We ran PBEsol, from the optical spectrum on trigonal YSiS [P3m1] (wavelength: 633, thickness: 10) and found that its plasma frequency of the Drude term is 3.17 eV.